DFT results

Crystal	Symmetry	Case	Method	Remark	Result	experiment
rhombohedral InSbSe3	#160	-1.5% biaxial strain in the (0001) plane	rVV10	doubtful	effective mass of electrons 0.18 m0	-
CuCl2	-	freestanding sheet, +3% uniaxial strain in its plane, at right angles to a shortest lattice vector, other dimensions held	r2SCAN	doubtful	electron affinity 6.28 eV	-
wurtzite CdTe	-	-	Stillinger-Weber (force field)	-	GH 19.94 GPa; Young's modulus (Voigt–Reuss–Hill average) 51.75 GPa; elastic tensor component C11 70.56 GPa; elastic tensor component C12 30.33 GPa; elastic tensor component C13 26.96 GPa; elastic tensor component C33 73.83 GPa	CdTe (F-43m): shear modulus = 14.2 GPa; CdTe (cubic, F-43m): Young's modulus = 36.52 GPa
GaAl2N3	Cm	+3% uniaxial strain along [100]	PET-MAD-S 1.6 (machine-learned potential)	-	energy relative to the unstrained structure 8.967 meV/atom; uniaxial stress (tension positive) 8.796 GPa	-